Compound  Space group  Case  Theory  Remark  Result
monoclinic ZrO2  #14  As-for-O substitution, charge 0, spin 1/2, on the O site with 3 Zr at a mean 2.09 Å, about C1 symmetry, nucleus: O with 4 Zr at 2.10 to 2.35 Å, 2.88 Å from the atom with the most spin  r2SCAN on HSE06 geometries  this charge is never the stable one; in a test radical the isotropic part was over 25% off the all-electron value  isotropic ¹⁷O hyperfine coupling a -10.2 MHz; axial ¹⁷O hyperfine coupling b (A∥ = a + 2b) -2.30 MHz
Mg in place of one Ni atom 4.0 Å below the Ni/Si-terminated NiSi(111) surface  -  axes b < a < c  r2SCAN+rVV10 on rescaled rev-vdW-DF2 geometries  the same calculation in rev-vdW-DF2 missed its lab check on pure metals  substitution energy (Mg taken from solid Mg, Ni returned to ferromagnetic solid Ni) 2.69 eV
dissociative electron attachment to gas-phase CF3CO yielding O⁻ and CF3C  -  parent molecule: trifluoroacetyl radical  B2GP-PLYP-D3(BJ)//ωB97X-D3(BJ)  not checked against measurements  thermochemical threshold energy at 0 K 6.67 eV
layered hexagonal AlN alloyed with Sc (33.3% of the cation sublattice), flat layers imposed  -  epitaxially strained to the (0001) plane of the wurtzite phase at -3% biaxial strain, single Al32Sc16N48 SQS  r2SCAN+rVV10  -  mean Bader charge of Al 2.52 e; mean Bader charge of Sc 1.83 e; mean Bader charge of N -2.29 e